First-principles data

Mo(110)-(2×1)-O (θ = 1/2, 3-fold hollow sites), C atom (bonded to 3 H and C) of intact adsorbed EtCOOH, coverage 0.89 per nm² by r²SCAN ΔSCF on r²SCAN+rVV10 geometries (remark: its lab check passed, but had no case like this) → C 1s BE (vs. E_F, one-point calibration to experiment) 285.29 eV
CH3-terminated amorphous SiO2 (4.1 Si-CH3 nm⁻²), C atom (in a molecule with no bond to the surface; bonded to 3 H and C; one of 4 alike) of intact adsorbed Si(OEt)4, coverage 0.69 per nm² by r²SCAN ΔSCF on r²SCAN+rVV10 geometries (remark: its lab check passed, but had no case like this; one small patch, and a learned potential made the glass) → C 1s XPS binding energy referred to the vacuum level of the surface before adsorption and calibrated to a single measured peak 289.31 eV
gaseous (1,5-cyclooctadiene)(ethylcyclopentadienyl)iridium (Ir(EtCp)(cod)), C atom (bonded to H, 2 C and Ir; C-C 1.42 to 1.44 Å, C-Ir 2.28 Å; one of 2 alike), isolated molecule by r²SCAN ΔSCF on r²SCAN+rVV10 geometries (remark: its lab check passed, but lacked some of these elements) → vacuum-referenced C 1s core-level binding energy calibrated against one experimental peak 289.95 eV, XPS chemical shift of C 1s vs. C bonded to 4 H in CH4(g) -0.89 eV, C 1s binding-energy shift excluding final-state relaxation, relative to C coordinated to 4 H in gaseous CH4 1.05 eV, core-hole screening part of the C 1s CLS relative to C coordinated to 4 H in an isolated CH4 molecule -1.94 eV
Si(110), with one H on each top Si atom, C atom (in C3H9Si; bonded to 3 H and Si; one of 3 alike) of the adsorbed product of the step Si-H* + SiMe3(NMe2) → Si-SiMe3* + HNMe2, coverage 0.80 per nm² by PBEsol ΔSCF on r²SCAN+rVV10 geometries (remark: its lab check passed, but had no case like this; the product may have lower forms) → C 1s XPS binding energy referred to the vacuum level of the surface before adsorption and calibrated to a single measured peak 288.74 eV
OH-terminated m-HfO2(-111) (terminal OH: 2.3 nm⁻², bridging OH: 2.3 nm⁻²), C atom (in C13H17HfO; bonded to H, 2 C and Hf; one of 8 alike) of the adsorbed product of the step O-H* + Hf(MeCp)2Me(OMe) → O-Hf(MeCp)2(OMe)* + CH4, coverage 0.76 per nm² by r²SCAN ΔSCF on r²SCAN+rVV10 geometries (remark: its lab check passed, but had no case like this; the product may have lower forms) → C 1s XPS binding energy referred to the vacuum level of the surface before adsorption and calibrated to a single measured peak 289.71 eV
NH2/NH-terminated β-Si3N4(0001) with 6.0 NH2 nm⁻² and 6.0 NH nm⁻², C atom (in C10H14IrO4; bonded to H and 2 C; one of 2 alike) of the adsorbed product of the step N-H* + Ir(acac)3 → N-Ir(acac)2* + Hacac, coverage 0.67 per nm² by PBEsol ΔSCF on r²SCAN+rVV10 geometries (remark: its lab check passed, but had no case like this; the product may have lower forms; less sure, as electrons probably drifted into a level that the hole pulls down) → C 1s XPS binding energy referred to the vacuum level of the surface before adsorption and calibrated to a single measured peak 288.51 eV
gaseous hexafluoroacetylacetone (enol) (Hhfac), C atom (bonded to H and 2 C), isolated molecule by RPBE ΔSCF on r²SCAN+rVV10 geometries → vacuum-referenced C 1s core-level binding energy calibrated against one experimental peak 291.58 eV, XPS chemical shift of C 1s vs. C bonded to 4 H in CH4(g) 0.74 eV
amorphous Al2O3 with 7.2 OH per nm², C atom (bonded to H and 2 C; C-C 1.41 Å; one of 3 alike) of intact adsorbed MgCp2, coverage 0.90 per nm² by r²SCAN ΔSCF on r²SCAN+rVV10 geometries (remark: its lab check passed, but had no case like this; one small patch, and a learned potential made the glass; the surface is metastable, as it has a lower form; partly dissociated, with a bond stretched by over 18%; a bond of the surface opens) → C 1s XPS binding energy referred to the vacuum level of the surface before adsorption and calibrated to a single measured peak 287.85 eV
bare TiN(100) surface, C atom (bonded to 3 H and C; 2.8 Å above the adsorbate-free surface's top heavy atom; one of 2 alike) of intact adsorbed tBuCOOH, coverage 0.86 per nm² by r²SCAN ΔSCF on r²SCAN+rVV10 geometries (remark: its lab check passed, but had no case like this; at best metastable, as a reacted form is lower; the hole is probably overscreened in this small cell) → C 1s BE (vs. E_F, one-point calibration to experiment) 285.90 eV
adsorbate-free W (110) facet, C atom (in C5H5; bonded to H and 2 C, and to 2 W of the surface) of the adsorbed product of the step RuCp2 → Ru(C5H5)* + C5H5*, coverage 0.88 per nm² by RPBE ΔSCF on r²SCAN+rVV10 geometries (remark: its lab check passed, but had no case like this; the product may have lower forms) → C 1s BE (vs. E_F, one-point calibration to experiment) 284.30 eV
Ru(0001), with a quarter layer of O in hcp hollows (2×2), C atom (bonded to H and 2 C, and to Ru of the surface; one of 4 alike) of intact adsorbed benzaldehyde, coverage 0.99 per nm² by PBEsol ΔSCF on r²SCAN+rVV10 geometries (remark: its lab check passed, but had no case like this; a bond of the surface opens) → C 1s BE (vs. E_F, one-point calibration to experiment) 284.05 eV
In2O3(111) (bixbyite, clean surface), C atom (in C3H9Si; bonded to 3 H and Si; C-Si 1.86 Å; one of 2 alike) of the adsorbed product of the step SiMe3(NMe2) → SiMe3* + NMe2*, coverage 0.56 per nm² by HSE06 ΔSCF on r²SCAN+rVV10 geometries (remark: its lab check passed, but had no case like this; the product may have lower forms) → C 1s XPS binding energy referred to the vacuum level of the surface before adsorption and calibrated to a single measured peak 289.11 eV